Calculations on the band of the wag of SiH2 bonded to two O (mixed with the antisymmetric Si-O stretch of O bonded to Ga and Si; one mode per cell) at the reacting site after the step O-H* + O-SiH2(NEt2)* → (O)2SiH2* + HNEt2 (earlier: SiH2(NEt2)2 binds at O-H and loses NEt2 as HNEt2) on a-InGaZnO4 with 6.9 surface OH sites per nm² (cell area 1.2 nm²) with PBEsol (remark: such values missed their lab check in r2SCAN+rVV10; one small patch, and a learned potential made the glass; the product may have lower forms) yield a harm. freq. of 890 cm⁻¹. With r2SCAN on HSE06 geometries, we obtain for the Ga_Sn-V_O associate in tetragonal rutile SnO2 (charge +2, spin 1/2, about Cs symmetry, nucleus: Sn with 6 O at 2.04 to 2.08 Å, 4.7 Å from the atom with the most spin) (remark: the isotropic part lacks core polarization) a ¹¹⁹Sn isotropic hyperfine parameter of 15.6 MHz and an A_dip(¹¹⁹Sn) (A∥ = A_iso + 2A_dip) of 0.38 MHz.